## orthorhombic BaSi6N8O (space group Imm2, #44), (001)-plane biaxial strain: -2.4%
PBEsol results
remark: without LO-TO splitting
highest-frequency Γ mode without LO–TO splitting: 1179 cm^-1

## Cd2Zn3S4Se (space group R3m)
r2SCAN results
remark: without LO-TO splitting
highest-frequency Γ mode without LO–TO splitting: 337 cm^-1

## trigonal CsYHgBr6 (cesium yttrium mercury bromide) (space group P312, #149)
PET-OMAD-S+D3(BJ) (machine-learned potential) results
remark: doubtful: it relaxed to a cell whose proportions differ from the given one's by over 8%; without LO-TO splitting
highest-frequency Γ mode without LO–TO splitting: 204 cm^-1

## orthorhombic TiNiGe (titanium nickel germanide) (space group Pnma, #62)
PET-OMat-S+D3(BJ) (machine-learned potential) results
remark: without LO-TO splitting
highest-frequency Γ mode without LO–TO splitting: 325 cm^-1